DFT results

HSE12s gives a neutral Ti vacancy (7-fold site) in Ti2Ni2Sn (P42/mnm) (40-atom cell) a DOS within ~0.4 eV of E_F of 0.445 states/eV per atom.
WC gives Ni₂CuSn (No. 225) a DOS within ~0.4 eV of E_F of 0.592 states/eV per atom.